1. formation of cyclo[CH(SiI₂)CHCHCHCH]* and I* from cyclo[CH(SiI₃)CHCHCHCH]* on the NiSi(111) facet with Ni/Si termination: harmonic transition-state theory on optB88-vdW//rev-vdW-DF2 (remark: the same calculation in rev-vdW-DF2 missed its lab check on barriers) decadic logarithm of the forward rate coefficient in s⁻¹ at 200 °C 8.7, decadic logarithm of the forward rate coefficient in s⁻¹ at 300 °C 9.4, decadic logarithm of the forward rate coefficient in s⁻¹ at 400 °C 9.8, log10 of the reverse rate constant in s⁻¹ at 300 °C, per site at unit coverages -3.4, base-10 logarithm of the reactive sticking coefficient at 300 °C 0.0
2. the gas-phase reaction Ta(OEt)5 + H2 → TaH(OEt)4 + EtOH: CCSD(T)//PBE0-D3(BJ) (remark: not checked against measurements) reaction enthalpy at 298 K 132.4 kJ/mol
3. (001)-(2×1) surface of Si, clean away from the reaction site, reaction F* + H* → HF(g) (recombinative desorption) at neighbouring atoms of two dimers in one row (Si-F and Si-H), 2.36 nm² cell: HSE06-D3(BJ)//r²SCAN+rVV10 (remark: r2SCAN+rVV10 missed its lab check on barriers) E_act 2.77 eV, energy barrier of the reverse surface reaction, from adsorbed products 0.15 eV, overall energy barrier including desorption (largest rise from any state to a later one) 2.77 eV
4. 1,2,4-triazole adsorbed on amorphous HfO2 with 6.7 OH per nm², coverage 0.84 per nm², intact: RPBE-D3//r²SCAN+rVV10 (remark: not checked against measurements; one small patch, and a learned potential made the glass) binding energy to the surface (negative if bound) -1.30 eV
5. Rh (Fm3̄m, cubic), freestanding [100]-oriented nanowire, 0.64 nm in diameter,, 9 atoms per repeat: r2SCAN (remark: not checked against measurements; magnetic here, unlike the bulk, perhaps spuriously) E − E_bulk per atom at 0 K 1.516 eV/atom, excess energy per unit nominal surface area at 0 K 2.84 J/m²
6. hydroxylated wurtzite ZnO(0001), with 5.6 bridging OH per nm², reaction O-H* + WF6 → O-WF5* + HF (first ligand exchange), 1.08 nm² cell: transition-state theory on ωB97M-V//r²SCAN+rVV10 (remark: r2SCAN+rVV10 missed its lab check on barriers; a higher saddle may lie on the way; a more strongly bound state lies off this path; other bonds change too; the polar slab has an unscreened field) log10 k (s⁻¹) for barrier crossing from the adsorbed state, 100 °C -10.5, log10 k (s⁻¹) for barrier crossing from the adsorbed state, 200 °C -5.8, log10 k (s⁻¹) for barrier crossing from the adsorbed state, 300 °C -2.8, log10 k (s⁻¹) for barrier crossing from the adsorbed state, 400 °C -0.6
7. bare Mo(110) surface, reaction MoOF4 → MoOF3* + F* at a full inhibitor layer of aniline (bound by aniline → C6H6N* + ½ H2; 2.6 per nm²), 1.54 nm² cell: rev-vdW-DF2//r²SCAN+rVV10 (remark: not checked against measurements; its electronic state is in doubt; the adsorbed precursor is ionized, so this holds only at about one per cell; the inhibitors move aside, over an unknown barrier; the top may be a constrained point on the way into the layer) activation barrier from the adsorbed state 1.33 eV
8. amorphous In-Ga oxide (In:Ga = 1:5), H atom (of a hydroxyl; nearest O at 0.978 and 1.90 Å; its O has Ga at 1.87 Å (which has 5 O), In at 2.19 Å (5 O)) at interstitial H (charge +1; as a hydroxyl; nearest metals Ga at 2.4 Å, Ga at 2.5 Å, In at 2.7 Å, Ga at 2.8 Å and Ga at 3.0 Å): HSE06 on r²SCAN geometries (remark: such values missed their lab check, which had only other elements; a learned potential made the glass) C_Q(²H) 0.257 MHz, quadrupolar asymmetry 0.06
9. gaseous Ir(C2H4), name: (ethylene)iridium: ωB97M-V//ωB97X-D3(BJ) (remark: a ground state's spin is unsure; spin-contaminated) Ir 5d contribution to the orbital occupied by the extra electron at the optimized anion geometry 98 %, RMS orbital radius of the additional electron in the relaxed negative ion 1.1 angstrom
10. ZrO₂ + 6.25 at.% La + 6.25 at.% Ta (cation basis), orthorhombic Pbca, antipolar, stress-free, one quasi-random Zr28La2Ta2O64 cell: r2SCAN (remark: not checked against measurements) pseudocubic short-axis length 5.082 angstrom, middle pseudocubic lattice parameter 5.130 angstrom, longest pseudocubic lattice parameter 5.285 angstrom
11. gas-phase reaction HCl + Si(CH3)(OSiH3)3 → CH4 + SiCl(OSiH3)3, second reactant: a molecular model of a methyl; surface modeled: a low-k organosilicate: r²SCAN-D4//ωB97X-D3(BJ) (remark: not checked against measurements) enthalpy of reaction at 298 K -96.1 kJ/mol
12. Et2S adsorbed on α-cristobalite SiO2(101) with 4.9 single silanols per nm², coverage 0.61 per nm², intact: r²SCAN+rVV10 min. d(H···S), H-bond with surface O-H as the donor 2.11 angstrom